| Compound | Symmetry | Case | Method | Elastic Debye temperature [K] |
|---|---|---|---|---|
| AlAsO₄ (aluminium arsenate) | #20 | at the lattice parameters of GaAsO₄ | DFT (PBEsol) | 353.5 |
| KSbF₆ (potassium hexafluoroantimonate(V)) | #148 | - | HISS | 163.6 |
| Pt₄In₃Tl | #69 | - | DFT (PBEsol) | 96.89 |
| Mo4CrW5Co2 | C2/m | - | DFT (r2SCAN) | 342.2 |
| AuAlSiSe₄ | #82 | - | HISS | 243.7 |
| Ta₄IrZn₃ | #47 | - | HISS | 322.1 |
| Cd4MnSe4Te | I-4 | - | DFT (r2SCAN) | 181.4 |
| ZnSc₂O | #166 | at the lattice parameters of MgSc₂O | hybrid DFT (HSE06) | 422.7 |
| NaTlZn₂P₂ | #164 | - | DFT (PBEsol) | 270.1 |
| Au₈Ag₃ | #12 | - | DFT (PBEsol) | 177.9 |
| ScW₅ | #12 | - | DFT (r2SCAN) | 335.4 |
| Ta₆W₅Co | #71 | - | DFT (PBEsol) | 322.7 |
| La3Au2Sn4 | C2/m | - | DFT (PBEsol) | 215.3 |
| MoAs (molybdenum monoarsenide) | #63 | at the lattice parameters of NbAs | DFT (r2SCAN) | 331.1 |
| KCl₂ | #12 | - | rev-vdW-DF2 | 193.5 |
| PdIn | #63 | - | DFT (PBEsol) | 170.1 |